Simulation summary

We ran r2SCAN+rVV10 on initially unpassivated 4H-SiC(11-20) with 14.9 nm⁻² adsorbed Br (surface unit cell of 1.07 nm²) (remark: a rebuilt layer, which a real surface needn't reach) and found that its broken backbonds per supercell is 15.
When pristine anatase TiO$_2$(001) after O-to-S substitution at 1.6 sites per nm² (surface unit cell of 1.28 nm²) is calculated with r2SCAN+rVV10 (remark: the starting surface has a lower form), the broken backbonds per supercell is 0.
We ran r2SCAN+rVV10 on initially bare hexagonal La2O3(0001), after adsorbing 0.8 HF per nm² (1.20 nm² cell) (remark: a rebuilt layer, which a real surface needn't reach) and found that its broken backbonds per supercell is 3.
When a rearranged form of bare C54-TiSi2(001), after adsorbing 7.7 N per nm² (1.57 nm² cell) is calculated with r2SCAN+rVV10 (remark: a rebuilt layer, which a real surface needn't reach), the broken backbonds per supercell is 21.